Simulation summary

Calculations on LaRuIn$_{2}$ (Cmcm, No. 63) with r2SCAN meta-GGA yield a calculated E$_{g}$ of 0.00 eV.
With r2SCAN meta-GGA, we obtain for the (112) surface of LaNiGeH (P4/nmm, No. 129) (spin polarisation off) a γ$_{surf}$ of 1.16 J m-2.
With DD-RSH-CAM with spin-orbit coupling, we obtain for ThGeO$_{4}$ (I4$_{1}$/a, No. 88) a calculated difference between the lowest direct and fundamental band gaps (E$_{dir}$ − E$_{g}$) in DD-RSH-CAM of 0.00 eV.
With r²SCAN+U+rVV10, we obtain for La4PdO8 (Cmmm) a cell volume per atom of 14.2 A^3/atom.
With r²SCAN+rVV10, we obtain for the (10-14) surface of Sn4P3 (R-3m) a γ$_{surf}$ of 0.62 J m-2.
Calculations on the (101) surface of chalcopyrite AgAlSe$_{2}$ with r2SCAN meta-GGA yield a γ$_{surf}$ of 0.41 J m-2.
Calculations on the (110) surface of Ca$_{15}$MgGe$_{16}$N$_{32}$ (I$\bar{4}$, No. 82) with r2SCAN meta-GGA yield a γ$_{surf}$ of 1.45 J m-2.
With r2SCAN meta-GGA, we obtain for Fe$_{13}$Ge$_{2}$ (P$\bar{1}$, No. 2) a theoretical density of 8.07 g/cm3, an energy relative to the most stable decomposition products of 11 meV/atom, a cohesive energy E$_{c}$ of 4.61 eV per atom and a density of states at the Fermi level of 0.51 per eV per atom.